crystal  space group  case  theory  remark  result
F-43m AlSb containing 5.4×10²⁰ cm⁻³ of Mg_Al defects (3.12% of Al sites)  -  periodic doping, neutral charge state, lattice vectors held at pristine r2SCAN+rVV10 values, SOC off  LAK on r2SCAN geometries  not checked against measurements  height of the valence-band maximum (VBM) above the Fermi energy 0.165 eV; EC − EF 1.783 eV
F-terminated α-cristobalite SiO2(101) (4.9 F nm⁻²)  -  etch step (*O)2SiF2 + CF3(g) → (*O)SiF2• + *OCF3 (CF3• breaking the Si-O back bond, from the O side; once the site has reacted with 1 HF), 1.63 nm² surface cell  HSE06-D3(BJ)//r2SCAN+rVV10  not checked against measurements  reactant adsorption energy (negative if bound) -0.14 eV; E(product) − E(separated reactants) at the best site found 1.47 eV
Cu  Fm-3m  cleavage through a sheet of In on Cu sites in the (111) plane, 18.09 In per nm² or 1 per primitive cell of the plane, neutral cell, cut between atomic planes 2.06 Å apart  PBEsol on rescaled r2SCAN geometries  not checked against measurements  Griffith work of fracture after relaxation (both fracture surfaces together) 1.383 J/m²
dimerized Ge(100)-(2×1) with one SH at the same end of every dimer in the row and one H at the opposite end  -  etch step (*Ge)2(*GeH)Ge(SH) + HBr(g) → (*Ge)2(*GeH)GeBr + H2S(g) (HBr replacing SH), reacting Ge with initial Ge–S 2.27 Å and Ge–Ge 2.45, 2.46, 2.51 Å, 2.27 Å bond cleaved, 1.28 nm² supercell  r2SCAN+rVV10  -  newly formed Ge–Br bond distance in the product state 2.37 Å
gas-phase dissociative ionization e⁻ + Mn(EtCp)(OH) → Mn(EtCp)⁺ + OH + 2 e⁻  -  -  r2SCAN-D4//ωB97X-D3(BJ)  not checked against measurements  thermodynamic threshold (T = 0 K) 10.70 eV
clean (110)-oriented InP surface  -  reaction Sb(CH3)3(g) → Sb(CH3)2* + CH3* (dissociative adsorption; Sb(CH3)2 goes to the P atom and CH3 to the In atom) at two top atoms that face each other across a trough (bare In and bare P), 1.47 nm² supercell  r2SCAN+rVV10  so low a frequency is only rough  lower bound on the imaginary barrier frequency ω‡ 113 1/cm
bare Ta(110)  -  surface Ta atom (bonded to H and 10 Ta; level with the adsorbate-free surface's top heavy atom; one of 2 alike) beside the adsorbed product of the step SiHMe3 → SiMe3* + H*, coverage 0.81 per nm²  PBEsol ΔSCF on r2SCAN+rVV10 geometries  its lab check passed, but had no case like this; the product may have lower forms  Ta 4f7/2 core-level binding energy (CLBE, Fermi-level reference, aligned to one measured peak) 21.92 eV; EB(Ta 4f7/2) − EB(substrate Ta 4f7/2) 0.35 eV
SiH3N(CH3)2 adsorbed on the Cl-precovered (8.5 nm⁻²), Co/Si-terminated CoSi(100) surface  -  surface cell area 1.17 nm²  r2SCAN+rVV10//rev-vdW-DF2  the same calculation in rev-vdW-DF2 missed its lab check on clean surfaces; the surface itself rearranges; an adsorbed state may be short-lived; it may split as it lands; the slab's lower magnetic state isn't used; it binds differently on the clean surface  coverage-induced change in adsorption energy from the clean surface (positive if weaker) 1.93 eV